Computed values

Compound  System  Method  Remark  Screening function at an interatomic distance of 1.6 Å  Screening function at an interatomic distance of 1.8 Å  Screening function at an interatomic distance of 2 Å
isolated system of one neutral scandium atom and one neutral tungsten atom  lowest state found, φ defined by V(r) = (Z_1Z_2e²/4πε_0r)φ(r)  scalar-relativistic r2SCAN  not checked against measurements; lacks spin-orbit coupling, which matters here  0.000307  -3e-05  -0.000157